First-principles data

MgHgSe2 (Pna21) / PET-MAD-S 1.6+D3(BJ) (machine-learned potential) / volume per atom: 27.5 Å³ per atom
ordered MnAl1.5Ga1.5 (C222, No. 21) / SevenNet-0 (machine-learned potential) / volume per atom: 14.3 Å³ per atom
Mn2SbVO6 (P2_1/c, No. 14) / hybrid DFT (HSE06) (remark: not the ground state) / volume per atom: 10.8 Å³ per atom
Mg3Pd3Ga2 (Cmcm, No. 63) / PET-OMAD-S (machine-learned potential) / volume per atom: 16.8 Å³ per atom
Zr3RuZn2 (P4/mmm, No. 123) / DFT-PBEsol / volume per atom: 17.5 Å³ per atom
Sr4Ni2AgAuAl8 (Cm) / DFT (r2SCAN) / volume per atom: 22.2 Å³ per atom
La4PdNi (P4/mcc) / DFT-PBEsol / volume per atom: 26.5 Å³ per atom
Cs4Ga2H8ClF (I4/mmm, No. 139) / DFT (r2SCAN) / volume per atom: 23.8 Å³ per atom